Computed values

Task: estimate the HSE06 hybrid DFT result for NbPt in Pmma, no. 51 (under uniaxial strain of -1.6% in the [001] direction).
Answer: theoretical bandgap 0.00 eV
As measured, unstrained NbPt (phase not stated) has a band gap of 0 eV (a metal, no gap).

Q: What does HSE06 hybrid DFT give for Ba2Cu3AgO4 in C2/m, no. 12 (remark: without LO-TO splitting)?
A: The maximum zone-center phonon frequency (no LO-TO splitting) is 612 1/cm.

Task: estimate the M06-SX result for BeZnSn2N4 in I-4, no. 82 (keeping the BeZnGe2N4 lattice).
Answer: theoretical lowest direct bandgap 2.726 eV

Task: estimate the GGA-PBEsol result for Hf2TaN in Cmmm (on the lattice of Hf2ZrN) (remark: doubtful).
Answer: average electron speed at the Fermi level 3.579 10⁵ m/s

Q: What does LDA (VWN) give for HfPd2Ni in I4/mmm, no. 139?
A: The N(E) within ~0.2 eV of E_F is 0.546 states/eV per atom and the average electron speed at the Fermi level is 3.424 10⁵ m/s.

Q: What does r2SCAN meta-GGA give for Y2ScRh3 in P4/mmm, no. 123?
A: The N(E) within ~0.2 eV of E_F is 0.422 states/eV per atom, the direction-averaged Drude plasma frequency is 4.969 eV, the intraband plasma frequency ω_p (E ∥ ab) is 4.785 eV, the c-axis Drude plasma frequency is 5.317 eV, the directionally averaged resistivity–mean free path product is 14.40 10⁻¹⁶ Ω m² and the bulk resistivity × MFP, basal plane is 15.49 10⁻¹⁶ Ω m².

Q: What does HSE06 hybrid DFT give for Cd2Br3Cl3 in C2 (remark: doubtful: it includes the strain energy of another functional's geometry)?
A: The E_mix (ref. CdBr3 and CdCl3, both C2) is -19.36 meV atom⁻¹.

Task: estimate the HSE06 hybrid DFT result for HfTaAl2 in Cmmm, no. 65.
Answer: N(E) within ~0.2 eV of E_F 0.418 states/eV per atom and average electron speed at the Fermi level 6.567 10⁵ m/s

Q: What does DD-r2SCANH give for LiAgB2O4 in I-4, no. 82?
A: The theoretical lowest direct bandgap is 6.856 eV.

Task: estimate the r2SCAN meta-GGA result for Cs2BaMnBr6 in P-3m1, no. 164.
Answer: formation energy -2.04 eV/atom

Q: What does r2SCAN meta-GGA give for Pb5SSe3Te in R3m, no. 160?
A: The ρ is 7.958 g/cm^3, the mean nearest-neighbour distance is 3.079 Å, the a is 4.390 Å, the lattice parameter c is 53.73 Å and the first-shell ⟨d⟩ at the Pb site is 3.089 Å.

Task: estimate the PET-OMAD-S (machine-learned potential) result for La6Cu3Ni in Amm2, no. 38 (under uniaxial strain of +1% in the [010] direction).
Answer: strain energy per atom 0.288 meV atom⁻¹ and stress along the uniaxial loading direction (positive for tension) 0.384 GPa

Task: estimate the r2SCAN meta-GGA result for YV2Ga2 in I4/mmm, no. 139 (P = 15 GPa).
Answer: relative change in volume ΔV/V_0 -10.02 %

Task: estimate the GGA-PBEsol result for ReNi5 in Cmmm.
Answer: elastic Debye temperature θ_D 461.7 K

Task: estimate the HSE06 hybrid DFT result for Ga2AlB2P5 in R3m, no. 160.
Answer: formation energy -0.29 eV/atom

Task: estimate the OFR2 result for LaCuZnGa2 in I-4m2, no. 119.
Answer: atomic volume 18.4 Å3/atom

Q: What does HSEsol give for TiVW2 in F-43m, no. 216?
A: The theoretical bandgap is 0.00 eV.

Task: estimate the GGA-PBEsol result for TiPtCuAl in F-43m, no. 216.
Answer: formation energy -0.73 eV/atom

Q: What does rigid-ion Morse (force field) give for Sr6ZrO8 in Fm-3m, no. 225 (P = 6 GPa)?
A: The atomic volume is 16.5 Å3/atom.

Q: What does HSE06 hybrid DFT give for RbCu3SSe in P3m1, no. 156?
A: The elastic stiffness c13 is 9.74 GPa, the elastic stiffness c33 is 15.96 GPa, the elastic stiffness c44 is 10.06 GPa, the ν_VRH is 0.267, the longitudinal wave velocity of the polycrystalline aggregate is 2.514 km/s and the transverse sound velocity v_t of the polycrystalline aggregate is 1.417 km/s.

Q: What does MS2 give for K2HfTaO6 in Fm-3m, no. 225?
A: The atomic volume is 13.4 Å3/atom.

Task: estimate the HSE06 hybrid DFT result for NbZn2 in Immm, no. 71 (keeping the NbPd2 lattice).
Answer: N(E) within ~0.2 eV of E_F 0.852 states/eV per atom and average electron speed at the Fermi level 3.390 10⁵ m/s

Q: What does r2SCAN meta-GGA give for ordered HgS0.4Se0.6 in R3m, no. 160 (remark: without LO-TO splitting)?
A: The maximum zone-center phonon frequency (no LO-TO splitting) is 266 1/cm.

Task: estimate the GGA-PBEsol result for SrNiSnN in P4/nmm, no. 129.
Answer: B_0 91 GPa